Simulation summary

compound; symmetry; system; method; remark; result
RuNiSi; -; (001) film, about 10 Å thick (on the ordered crystal's own axes), with Ir for the outermost Ni; HSE; -; work function φ 4.87 eV
Ni6Pt2FeMn3; Pmm2; Zn(Mn) (next to 1 Fe, 8 Ni and 3 Pt), on 1 of 6 sublattice sites; GGA-PBEsol; -; "electronic density of states near the Fermi level (within about 0.4 eV) 1.056 states/eV per atom; spin polarisation near the Fermi level 11.29 %; net μ_spin per cell 28.11 μB; maximum local spin moment 3.261 μB"
Fe5Ge; P-3m1; (11-20) surface, 6.0 Å film; r²SCAN; -; work function φ 4.65 eV
InNb4C2Se(11-20) slab; P-6m2; 4.8 Å thick film; HSEsol; -; electronic density of states near the Fermi level (within about 0.2 eV) 0.326 states/eV per atom
BaMnAs2O8; C2/m; -; r²SCAN+rVV10; not the ground state; maximum local spin moment 2.579 μB
Pt7Mg3; C2/m; -; HISS; -; electronic density of states near the Fermi level (within about 0.2 eV) 0.489 states/eV per atom
SnY5S4; I4/m; Br(S), on 1 of 12 sublattice sites; r²SCAN; -; "lattice constant a 9.020 angstrom; unit cell dimension c 5.733 angstrom; ⟨d⟩ from the doped site to its 6 NNs 3.058 angstrom; change in average atomic volume 1.238 %"
Rh3W; P63/mmc; Sn(W), 16.7% Sn substitution; HSE; -; electronic density of states near the Fermi level (within about 0.4 eV) 0.519 states/eV per atom